DFT results

rutile germanium dioxide(101) slab (P42/mnm, #136), 9.7 Å film by GGA-PBEsol -> surface energy 1.63 J/m²